DFT results

* alpha-Al2O3 (R-3c), Ta on Al's site, in its lowest form at each charge: DFT-HSE06 (remark: not checked against measurements) transition level above valence band (+1/0) 5.53 eV, pressure coefficient of the transition level's height above the valence band (+1/0) 7 meV/GPa, pressure coefficient of the transition level's depth below the conduction band (+1/0) 44 meV/GPa